DFT results

Calculations on Re on the Mn site in Mn$_2$FeCo (I4/mmm, tetragonal) (1-in-16 replacement) with r2SCAN meta-GGA (remark: doubtful) yield a N(E) within ~0.4 eV of E$_F$ of 0.962 states/eV per atom, a spin polarization near the Fermi level of -11.76 %, a total magnetization of the cell of 48.16 Bohr magnetons and a max. atomic spin moment m$_s$ of 3.098 Bohr magnetons. With DFT-LDA, we obtain for Pb on the Pt site (11-fold site) in Pt$_2$Si (P31m, trigonal) (1-in-18 replacement) a N(E) within ~0.4 eV of E$_F$ of 0.208 states/eV per atom. Calculations on a neutral native Sr interstitial in SrIr$_2$Zn (R$\bar{3}$m, rhombohedral) (supercell size: 32 atoms) with DFT (PBEsol) yield a N(E) within ~0.4 eV of E$_F$ of 0.695 states/eV per atom. Calculations on La on the Sr site (site 3 of 3) in Sr$_5$Au$_4$Ge (P4/mmm, tetragonal) (1-in-20 replacement) with r2SCAN+D3(BJ) yield a N(E) within ~0.4 eV of E$_F$ of 0.554 states/eV per atom. With TM, we obtain for a neutral Ti-site vacancy (next to 4 C and 2 N) in Ti$_3$VC$_2$N$_2$ (P4/mmm, tetragonal) (supercell size: 32 atoms) a N(E) within ~0.4 eV of E$_F$ of 0.405 states/eV per atom. Calculations on La$_8$Ge$_5$As (I$\bar{4}$, tetragonal) with r2SCAN+SOC yield a N(E) within ~0.4 eV of E$_F$ of 0.631 states/eV per atom. Calculations on RuPtNi$_3$Al$_3$ (Amm2, orthorhombic) with SOGGA yield a N(E) within ~0.4 eV of E$_F$ of 0.608 states/eV per atom. Calculations on a neutral Zn-site vacancy (site 1 of 4) in Hf$_3$CuZn$_8$ (Cm, monoclinic) (supercell size: 36 atoms) with BEEF-vdW yield a N(E) within ~0.4 eV of E$_F$ of 0.608 states/eV per atom. Calculations on MgIn$_8$ (I4/mmm, tetragonal) with DFT (PBEsol) (remark: doubtful) yield a N(E) within ~0.4 eV of E$_F$ of 0.464 states/eV per atom. With HISS, we obtain for N on the B site in GdRu$_3$B$_2$ (P6/mmm, hexagonal) (1-in-12 replacement) a N(E) within ~0.4 eV of E$_F$ of 0.285 states/eV per atom, a spin polarization near the Fermi level of 22.18 %, a total magnetization of the cell of 37.39 Bohr magnetons and a max. atomic spin moment m$_s$ of 7.263 Bohr magnetons. With HSE12s, we obtain for DyNi₄Cd (#216) (remark: not the ground state) a N(E) within ~0.4 eV of E$_F$ of 0.815 states/eV per atom, a spin polarization near the Fermi level of -59.38 % and a max. atomic spin moment m$_s$ of 4.440 Bohr magnetons. With r2SCAN meta-GGA, we obtain for P on the S site (site 2 of 2) in Sc$_6$Se$_2$S$_3$ (C2/m, monoclinic) (1-in-9 replacement) a N(E) within ~0.4 eV of E$_F$ of 0.501 states/eV per atom. Calculations on Li on the Pd site in PdTl$_2$ (I4/mcm, tetragonal) (1-in-8 replacement) with DFT-LDA yield a N(E) within ~0.4 eV of E$_F$ of 0.418 states/eV per atom. With DFT (PBEsol), we obtain for neutral antisite Rh on the In sublattice in LaRhIn (P31m, trigonal) (supercell size: 27 atoms) a N(E) within ~0.4 eV of E$_F$ of 0.724 states/eV per atom. Calculations on Al on the Ni site (site 2 of 3) in Y$_2$Ni$_4$ZnGe$_3$ (C222, orthorhombic) (1-in-12 replacement) with vdW-DF3-opt1 yield a N(E) within ~0.4 eV of E$_F$ of 0.578 states/eV per atom. With MS-B86bl, we obtain for Ru on the Cr site in alpha-TiCr$_2$ (1-in-16 replacement) a N(E) within ~0.4 eV of E$_F$ of 0.652 states/eV per atom. Calculations on a neutral O-site vacancy (next to 1 Al and 1 Ti) in Sr$_3$Ti$_2$AlO$_9$ (P$\bar{3}$m1, trigonal) (supercell size: 45 atoms) with HSE12s yield a N(E) within ~0.4 eV of E$_F$ of 0.211 states/eV per atom. With HSE06 hybrid DFT, we obtain for P on the C site (site 4 of 4) in Ti$_2$TaNbC$_4$ (Pmm2, orthorhombic) (1-in-16 replacement) a N(E) within ~0.4 eV of E$_F$ of 0.236 states/eV per atom. Calculations on neutral antisite Co on the B sublattice in MgCoB (P4/nmm, tetragonal) (supercell size: 24 atoms) with r2SCAN+rVV10 yield a N(E) within ~0.4 eV of E$_F$ of 0.421 states/eV per atom, a spin polarization near the Fermi level of -34.98 %, a total magnetization of the cell of 3.24 Bohr magnetons and a max. atomic spin moment m$_s$ of 1.829 Bohr magnetons. Calculations on Mo2Ir3Pt3 (Pm) with DFT (PBEsol) yield a N(E) within ~0.4 eV of E$_F$ of 0.990 states/eV per atom and a mixing enthalpy with respect to P63/mmc MoIr$_3$ and P63/mmc MoPt$_3$ of 67.78 meV per atom. Calculations on the neutral C interstitial in MnFeHfSi$_2$ (I$\bar{4}$m2, tetragonal) (supercell size: 25 atoms) with DFT (PBEsol) yield a N(E) within ~0.4 eV of E$_F$ of 0.745 states/eV per atom, a spin polarization near the Fermi level of -35.52 %, a total magnetization of the cell of 11.46 Bohr magnetons and a max. atomic spin moment m$_s$ of 1.825 Bohr magnetons. With DFT (PBEsol), we obtain for B on the C site (next to 4 Hf and 2 Zr) in ordered Hf$_{0.4}$Zr$_{0.6}$C (C2/m, monoclinic) (1-in-15 replacement) a N(E) within ~0.4 eV of E$_F$ of 0.177 states/eV per atom. With DFT (PBEsol), we obtain for the neutral O interstitial in Y$_3$Pt$_{12}$Sn (P4/mmm, tetragonal) (supercell size: 32 atoms) a N(E) within ~0.4 eV of E$_F$ of 0.544 states/eV per atom. With mBEEF, we obtain for HfNiSiGe (Pm, monoclinic) a N(E) within ~0.4 eV of E$_F$ of 0.261 states/eV per atom.